r²SCAN gives Sc2FeSnC in P4/mmm a volume per atom of 16.5 A^3/atom.

r²SCAN predicts that rhombohedral La6CoIn2C in R-3 has a volume per atom of 29.7 A^3/atom.

r2SCAN+rVV10 predicts that monoclinic KNaCeSe3 in P2_1/m has a volume per atom of 28.4 A^3/atom.

r²SCAN predicts that Na4Pd(PO4)2 in C2/m has a volume per atom of 12.9 A^3/atom.

r²SCAN gives hexagonal ScHfPt4In2 in P-6m2 a volume per atom of 18.6 A^3/atom.

r²SCAN predicts that trigonal AgAsSeO6 in P312 has a volume per atom of 12.0 A^3/atom.

r2SCAN+rVV10 gives SnBi2 in C2/m a volume per atom of 31.9 A^3/atom.

r²SCAN predicts that monoclinic Ag6Au5Ga in C2/m has a volume per atom of 17.2 A^3/atom.

r²SCAN gives rhombohedral RaSn(BO3)2 in R-3 a volume per atom of 13.4 A^3/atom.

r²SCAN predicts that tetragonal VW2Cr3 in P4/mmm has a volume per atom of 13.3 A^3/atom.

r²SCAN gives Bi5In2O12 in C2/m a volume per atom of 14.5 A^3/atom.

r²SCAN gives trigonal CaMgNi2Ge2 in P-3m1 a volume per atom of 17.0 A^3/atom.

r2SCAN+rVV10 predicts that rhombohedral RbKBa2Br6 in R3 has a volume per atom of 42.5 A^3/atom.

r²SCAN gives rhombohedral NdCoH6 in R-3m a volume per atom of 8.0 A^3/atom.

r²SCAN gives Cu5Ga in C2/m a volume per atom of 11.9 A^3/atom.

r²SCAN gives rhombohedral Y3Pt4Ge13 in R3c a volume per atom of 18.5 A^3/atom.